{"formula": "TiSi", "sg": "#62", "case": "H_i-Vac_Ti complex", "xc": "r2SCAN", "remark": "not checked against measurements", "formation energy relative to that of H's most stable site (extreme Ti-rich limit, where a native defect costs no energy) [eV]": 4.23, "formation energy relative to that of H's most stable site (extreme Si-rich limit, where a native defect costs no energy) [eV]": 0.22, "formation energy relative to that of H's most stable site (chemical potentials midway between their two extremes) [eV]": 1.97}